{"compound": "MoTeO₆", "space_group": "R-3", "system": "at T = 600 K", "method": "DFT (r2SCAN)", "cubic force at classical thermal amplitudes (% of harmonic)": 19, "four-phonon percentage of the total scattering rate of heat-carrying phonons": 9, "percent of lattice heat conduction due to interband phonon tunneling": 7}
{"compound": "Cu₃VSeS₃", "space_group": "R3m", "method": "DFT (r2SCAN)", "NN V–S separation [Å]": 2.20, "NN Cu–S separation [Å]": 2.27, "NN V–Se separation [Å]": 2.34}
{"compound": "SrSn2As2", "space_group": "R-3m", "method": "r²SCAN+rVV10", "density of states at the Fermi energy including spin-orbit interaction [per eV per atom]": 0.017}
{"compound": "RbNdP₄O₁₂ (rubidium neodymium tetraphosphate)", "space_group": "C2/c", "system": "at T = 300 K", "method": "DFT (r2SCAN)", "lattice thermal conductivity (κ_l) along [100] [W/(m K)]": 1.4, "lattice contribution to the b-axis thermal conductivity [W/(m K)]": 1.3, "κ_lat (c axis) [W/(m K)]": 1.2}
{"compound": "InGeSe", "space_group": "R-3m", "system": "electrons", "method": "HSE06 with spin–orbit coupling", "thermopower at 600 K for a doping level of 1e+18 cm⁻³ [μV/K]": -262, "thermopower at 600 K for a doping level of 1e+19 cm⁻³ [μV/K]": -105}
{"compound": "chalcopyrite cadmium germanium phosphide", "method": "DFT (r2SCAN)", "hole Fröhlich coupling constant": 0.17, "electron polaron coupling constant α": 0.10}
{"compound": "C15b CaMgNi₄", "method": "DFT (r2SCAN)", "vibrational contribution to the free energy at 50 K [meV atom⁻¹]": 35, "vibrational contribution to the free energy at 100 K [meV atom⁻¹]": 32, "vibrational contribution to the free energy at 200 K [meV atom⁻¹]": 17, "vibrational contribution to the free energy at 298 K [meV atom⁻¹]": -9, "vibrational contribution to the free energy at 600 K [meV atom⁻¹]": -131, "vibrational contribution to the free energy at 1000 K [meV atom⁻¹]": -351}
{"compound": "Ba₃NbO₆", "space_group": "P1", "method": "r²SCAN and HSE06", "max. thickness-shear k² [%]": 5.2, "maximum e_31,f [C m⁻²]": 0.85, "maximum energy harvesting figure of merit [GPa]": 3.6}